Calculated properties

DFT (PBEsol) run on TiNbSi4 (Amm2) finished: ρ = 4.909 g/cm³, average nearest-neighbour interatomic distance = 2.502 Å, unit-cell parameter a = 3.578 Å, unit-cell parameter b = 3.524 Å, c = 13.58 Å, avg. NN distance at the Nb site (10 neighbors) = 2.697 Å
PBE+D3(BJ) run on BiSbSeTe2 (Cm) finished: ρ = 7.184 g/cm³, average nearest-neighbour interatomic distance = 3.016 Å
rev-vdW-DF2 run on FeTe2 (P-3m1) (remark: not the ground state) finished: ρ = 7.550 g/cm³, average nearest-neighbour interatomic distance = 2.571 Å, unit-cell parameter a = 3.710 Å, c = 5.738 Å, avg. NN distance at the Fe site (6 neighbors) = 2.571 Å [lab value: FeTe2 (Pnnm): density = 8.094 g/cm³ (300 K)]
DFT (PBE) run on InAlO₃ (P6₃/mmc) finished: ρ = 5.603 g/cm³, average nearest-neighbour interatomic distance = 1.958 Å, unit-cell parameter a = 3.286 Å, c = 12.03 Å, average first-shell bond length around the O site = 2.061 Å